Computed values

When Be(H2PO2)2 (space group P41212) is calculated with r²SCAN+rVV10, the second-order elastic constant C11 is 38.7 GPa, the second-order elastic constant C12 is 25.7 GPa, the second-order elastic constant C13 is 17.5 GPa, the second-order elastic constant C33 is 25.0 GPa, the second-order elastic constant C44 is 14.4 GPa and the second-order elastic constant C66 is 9.2 GPa.

We ran r²SCAN+rVV10 on C15H17IO3 (space group P-1) and found that its effective mass of electrons at an angle of 16° to the normal of the (100) plane is 5.4 m_e, its effective mass of electrons at an angle of 17° to the crystallographic b axis is 16 m_e and its effective mass of electrons at an angle of 7° to the normal of the ab plane is 23 m_e.